a free-standing (001) film of 6 cation layers cut from polar orthorhombic (Pca21) ZrO2, polar axis c, 1×2 cell, with 2 × (OH⁻ added on the positive face and H⁺ added on the negative face), doped with 2 Nd for Zr and 1 O vacancy per 53 Å² cell, dopants in the outermost cation layer at the polarization's positive face; r²SCAN on r²SCAN+rVV10 geometries (remark: not checked against measurements; includes a lasting rearrangement of the host); energy of solution of Nd from hexagonal Nd2O3, releasing monoclinic ZrO2: -0.581 eV per Nd